DFT results

Crystal	System	Theory	Remark	C_Q(¹¹⁵In) [MHz]
In-Ga-Zn oxide (amorphous, 10:1:1 metal atomic ratio)	In atom (bonded to 5 O at 2.03 to 2.31 Å), defect-free quenched configuration #6	LAK on r2SCAN geometries	such values missed their lab check, which had only other elements; a learned potential made the glass	-160